## hydrogen-terminated silicon (110) surface (one H per topmost atom) after uptake of 3.2 HF per square nanometer, recoil ejection of H from the surface, single recoil event of 4.369 eV, H knocked outward at 0° to the surface normal, starting 0.03 Å below the highest atom, 1 H-Si bond to the substrate, 1.25 nm² supercell at 0 K
r²SCAN molecular dynamics results
H kinetic energy perpendicular to the surface at 1.92 fs: 3.53 eV
H kinetic energy perpendicular to the surface at 4.2 fs: 2.06 eV
H kinetic energy perpendicular to the surface at 7.23 fs: 0.95 eV
H kinetic energy perpendicular to the surface at 11.25 fs: 0.48 eV
H kinetic energy perpendicular to the surface at 18.03 fs: 0.24 eV

## HBr-modified monoclinic HfO2(-111) (0.8 HBr/nm², starting from the bare surface), recoil ejection of H from the surface, single recoil event of 5.704 eV, H knocked outward at 0° to the surface normal, starting 0.39 Å below the highest atom, 1 H-O bond to the substrate, 1.31 nm² supercell at 0 K
r²SCAN molecular dynamics results
H kinetic energy perpendicular to the surface at 1.74 fs: 3.63 eV
H kinetic energy perpendicular to the surface at 4.18 fs: 1.22 eV
H kinetic energy perpendicular to the surface at 9.28 fs: 0.20 eV
H kinetic energy perpendicular to the surface at 18.51 fs: 0.17 eV